Calculations on the reaction Ru(tmm)(CO)3 → RuC7H6O3* (in which its C bonds to the surface's O; Ru(tmm)(CO)3 = tricarbonyl(trimethylenemethane)ruthenium) on bare amorphous HfO2 substrate (1.19 nm² cell, gas at 10 Pa) with transition-state theory on ωB97M-V//r2SCAN+rVV10 (remark: r2SCAN+rVV10 missed its lab check on sticking probabilities; one patch of a glass that a learned potential made; the adsorbed molecule has a nearly broken bond; the product can fall back, so it assumes a further step that takes 1 s) yield a log10 of the site-normalized net reaction rate in s⁻¹ at 150 °C, with competing channels neglected of 0.0, a log10 of the site-normalized net reaction rate in s⁻¹ at 250 °C, with competing channels neglected of -2.9, a log10 of the site-normalized net reaction rate in s⁻¹ at 350 °C, with competing channels neglected of -4.9 and a log10 of the site-normalized net reaction rate in s⁻¹ at 450 °C, with competing channels neglected of -6.3.